Simulation summary

Compound, Space group, Functional, Isotropic shear modulus μ (Hill approximation) [GPa], VRH Young's modulus [GPa], Elastic constant C11 [GPa], Elastic constant C12 [GPa], Elastic constant C13 [GPa]
Sc6AlN7, R-3m, PBEsol, 159.6, 384.7, 436.1, 116.2, 99.16